Simulation summary

monoclinic lithium metavanadate (C2/c) by r2SCAN+rVV10 -> self-trapped hole level depth 2.24 eV, self-trapped hole (STH) binding energy 0.895 eV
Sn2MgO5 (Cmcm) by r2SCAN meta-GGA -> self-trapped hole level depth 2.09 eV, self-trapped hole (STH) binding energy 0.787 eV
Ti2La2SiO9 (C2/m) by r2SCAN meta-GGA -> self-trapped hole level depth 2.03 eV, self-trapped hole (STH) binding energy 0.753 eV
zinc metagermanate ilmenite by r2SCAN meta-GGA -> self-trapped hole level depth 1.21 eV, self-trapped hole (STH) binding energy 0.40 eV
HfLaSbO6 (P312) by r2SCAN meta-GGA -> self-trapped hole level depth 2.15 eV, self-trapped hole (STH) binding energy 0.82 eV
pyrochlore yttrium digermanate (Fd-3m) by r2SCAN meta-GGA -> self-trapped hole level depth 1.54 eV, self-trapped hole (STH) binding energy 0.53 eV, depth of the self-trapped hole level on O 1.54 eV
CaAl2O4 (P21/m) by r2SCAN meta-GGA -> self-trapped hole level depth 2.30 eV, self-trapped hole (STH) binding energy 0.689 eV
NaLi2ScBr6 (C2) by r2SCAN+rVV10 -> self-trapped hole level depth 2.21 eV, self-trapped hole (STH) binding energy 0.73 eV, hole polaron hopping barrier 0.23 eV
lanthanum gallium garnet (Ia-3d) by r2SCAN meta-GGA -> self-trapped hole level depth 1.47 eV, self-trapped hole (STH) binding energy 0.42 eV, depth of the self-trapped hole level on O 1.47 eV
LuAsO4 (I41/amd) by r2SCAN meta-GGA -> self-trapped hole level depth 1.80 eV, self-trapped hole (STH) binding energy 0.595 eV
scheelite SrWO4 (I41/a) by r2SCAN meta-GGA -> self-trapped hole level depth 1.78 eV, self-trapped hole (STH) binding energy 0.54 eV, depth of the self-trapped hole level on O 1.78 eV
LiCs2SbBr6 (Fm-3m) by r2SCAN+rVV10 -> self-trapped hole level depth 1.26 eV, self-trapped hole (STH) binding energy 0.522 eV